According to PET-MAD-S 1.6 (machine-learned potential), the ZrNi2Al5(100) surface [I4/mmm] (6.0 Å thick layer) has a surface energy of 1.87 J/m². At the rMS-RPBEl level, the YTi2Al4(100) surface [I4/mmm] (3.4 Å thick layer) (remark: doubtful: it includes the strain energy of another functional's geometry) shows a surface energy of 1.76 J/m².